First-principles data

According to ωB97X-D3(BJ), the pre-reaction complex for the gas-phase abstraction reaction Ti(CH3)Cl3 + CH3 → Ti(CH3)Cl2 + CH3Cl (doublet) has a r_Ti–Cl (bond cleaved in the reaction) of 2.19 Å, a Ti-Cl MBO (bond broken on reaction) of 1.13, a r(C–Cl) for the bond made in the reaction of 3.31 Å and a Mayer bond index of the C-Cl bond that the reaction creates of 0.00.